Simulation summary

compound & case & method & remark & result \\
\hline
amorphous multicomponent oxide with In, Ga and Zn cations in a mole ratio of 2:3:1 & O atom (bonded to 2 Ga and 1 Zn; 2.72 Å from the defect) at an O vacancy holding two H (charge 0; as two H on metals; the missing O was bonded to 1 In and 2 Ga; nearest metals Ga at 1.8 Å, In at 2.1 Å, Ga at 2.5 Å, Zn at 3.3 Å and Ga at 3.4 Å) & LAK on r2SCAN geometries & such values missed their lab check; a learned potential made the glass & quadrupole coupling C_Q of ¹⁷O 5.21 MHz \\
a (110) superlattice of rutile TiO2 and SnO2 & 1 and 3 cation planes in turn, stress-free, space group Pm, the ideal rutile cell's axes a ≤ b & GGA-PBEsol & the same calculation in PBEsol on the r2SCAN+rVV10 structure missed its lab check & optical permittivity along a 4.79; optical permittivity along b 4.79; optical permittivity along c 5.43 \\